bare C54-TiSi2(001), surface Ti atom (bonded to 6 Si, and to O and N of the adsorbate; 0.1 Å above the adsorbate-free surface's top heavy atom) beside intact adsorbed NO, coverage 0.64 per nm² / r2SCAN+rVV10 (remark: the thin slab distorts; the surface is metastable, as it has a lower form; at best metastable, as a reacted form is lower) / minimum bond distance r_min(Ti–Si) 2.64 Å / maximum Ti–Si bond length 2.84 Å / d(Ti–O_ads) 1.93 Å / d(Ti–N_ads) 2.09 Å